Computed values

compound & system & theory & result \\
\hline
aqueous [RuF2(OH)(H2O)3] & octahedral, doublet & B3LYP-D4/C-PCM with 12 explicit outer waters & mean bond length from Ru to F 2.010 Å; mean bond length from Ru to hydroxide 1.970 Å; mean bond length from Ru to water 2.104 Å; number of hydrogen bonds donated to the outer waters 6; number of hydrogen bonds accepted from the outer waters 5 \\
[RuF₅(OH)]²⁻ in aqueous solution & octahedral, triplet & B3LYP-D4/C-PCM with 12 explicit outer waters & mean bond length from Ru to F 1.959 Å; mean bond length from Ru to hydroxide 1.916 Å; number of hydrogen bonds donated to the outer waters 1; number of hydrogen bonds accepted from the outer waters 8 \\